We ran HSE on ZrAl$_{2}$SrO$_{6}$ (space group R32) and found that its formation energy is -3.11 eV/atom.
When MoTa$_{2}$S$_{4}$Te$_{2}$ (space group P3m1) is calculated with HSE06+D3(BJ) (remark: doubtful: it includes the strain energy of another functional's geometry), the formation energy is -0.91 eV/atom.
We ran r²SCAN on Ga3B3As4Sb2 (space group P3m1) and found that its formation energy is 0.08 eV/atom.
When ditellurium iodide (space group C2/m) is calculated with PBEsol+D3, the formation energy is -0.20 eV/atom.
When Au2N2C2SO (space group Pm) is calculated with r2SCAN+D3(BJ), the formation energy is 0.09 eV/atom.
When Cu$_{3}$AsS$_{4}$ (space group Pmc2$_{1}$) is calculated with GGA-PBEsol, the formation energy is -0.19 eV/atom. Measurements on Cu3AsS4 (phase not stated) find a formation enthalpy of -172.2 kJ/mol, or -0.2231 eV/atom (298 K, EMF).
When LaZrN2 (space group R-3m) is calculated with RPA@r2SCAN, the formation energy is -1.61 eV/atom.
We ran r2SCAN+rVV10 on WFe$_{5}$Si$_{4}$ (space group P4/mmm) and found that its formation energy is -0.21 eV/atom.